Simulation summary

Formula	Symmetry	Case	Theory	Remark	Result	measured
Ga2Sr3O6	#167	site: Sr2	an estimate of Ce³⁺'s light (r2SCAN+U ΔSCF and a learned potential's force constants)	-	estimated Stokes shift of the Ce³⁺ emission 0.55 eV; estimated PL linewidth of each Ce(III) doublet component at T = 300 K 298 meV	-
cupromolybdite (Mo2Cu3O9)	-	(101)-oriented surface	DFT (r2SCAN)	-	IP 6.7 eV	-
Ga2Cr3VC2	#156	NSP calculation	DFT (r2SCAN)	-	V/N 11 Å3/atom	-
AlV4C3 MAX phase	#194	-	OFR2	-	magnetization M 0.0 μ_B/atom	-
MoScSi	#189	-	DFT (r2SCAN)	-	formation energy from the elements -0.5 eV atom⁻¹	-
HfVO4	P2/c	(010) surface, on: anion	r2SCAN+U	-	energy of adsorption of CH3 at an anionic site 0.36 eV	-
(021) V3Zr2Si4 surface	#62	-	DFT (r2SCAN)	-	vacuum work function 4.2 eV	-
(100) ScB12 surface	#225	-	DFT (r2SCAN)	-	surface energy γ 2.5 J/m²	-
BaSrO2	R-3m	interstitial O	the study of a defect (r2SCAN, against HSE06's band edges)	-	defect formation energy (DFE) with E_F at the center of the band gap, under defect-favoring growth conditions 1.15 eV; ΔE_f of the interstitial (E_F at mid-gap, μ of the pure element) 0.05 eV	-
wolframite NbInO4	-	-	DFT (r2SCAN)	-	ρ 6.22 g/cm³; signed distance to the hull of all other phases (positive above) -54 meV per atom; cohesive energy per atom 5.85 eV atom⁻¹	-
(11-1) Rh3Ca2Si5 surface	#15	-	DFT (r2SCAN)	-	vacuum work function 3.9 eV	-
(11-1) Ir2Sr2Ge surface	#15	slab: large	the study of adsorption in BEEF-vdW (on RPBE's structures)	-	standard deviation of the carbon adsorption energy over the BEEF-vdW ensemble 0.26 eV; standard deviation of the oxygen adsorption energy over the BEEF-vdW ensemble 0.66 eV; Bayesian error estimate (BEEF-vdW) for the difference in carbon and oxygen adsorption energies 0.89 eV	-
(001) Ni5Sc2B4 surface	#12	NSP calculation	DFT (r2SCAN)	perhaps lowered by a distortion	surface energy γ 1.8 J/m²	-
Pd4Lu5Si6	#71	-	RPBE	+1.92 eV and +1.52 eV on other faces	C adsorption energy (RPBE) 2.25 eV	-
DyTlSe2	#166	-	DFT (r2SCAN)	-	ρ 7.51 g/cm³; signed distance to the hull of all other phases (positive above) -48 meV per atom	density 7.44 g/cm³ (α-NaFeO2 type, X-ray)
Y4Te3	#65	-	DFT (r2SCAN)	-	V/N 31 Å3/atom	-
(0001) Zr6CO surface	#155	-	DFT (r2SCAN)	-	H adsorption energy (r2SCAN) -1.31 eV	-
SnGa3Ba2	#69	-	DFT (r2SCAN)	-	average vacancy-set energy 1.72 eV	-
ZnMg2Te3	#9	-	r2SCAN+rVV10	-	computed VBM–CBM gap 2.6 eV	-
Cr3Zn4P8O28Se	#1	-	r2SCAN+U	-	ρ 3.88 g/cm³; signed distance to the hull of all other phases (positive above) 122 meV per atom	-
ZnRu5Sc6	#71	-	DFT (r2SCAN)	-	ρ 7.03 g/cm³; signed distance to the hull of all other phases (positive above) -16 meV per atom; cohesive energy per atom 5.35 eV atom⁻¹; density of states at the Fermi energy 0.49 per eV per atom	-
Zr5N6	C2/m	interstitial Br	DFT (r2SCAN)	with the framework broken	binding energy of an extra bromine atom to the host lattice -3.67 eV	-
Co8Rh15ZrS32	Cm	-	DFT (r2SCAN)	the magnetic order is undecided	magnetization M 0.1 μ_B/atom	-
Ti2CoO5	#36	-	r2SCAN+U	-	G 66 GPa; E-modulus 176 GPa	-